Computed values

| crystal | space group | case | method | independent-particle refractive index n(λ → ∞) from the HSE06 band structure | long-wavelength birefringence in the independent-particle approximation with HSE06 bands |
|---|---|---|---|---|---|
| NaLa$_2$BiTeSe | P$\bar{3}$m1 | wavelength: 248 | HSE06 with independent particles, at long wavelengths | 3.02 | 0.226 |
| cubic zirconium oxysulfide | - | wavelength: 193 | HSE06 with independent particles, at long wavelengths | 2.51 | 0.000 |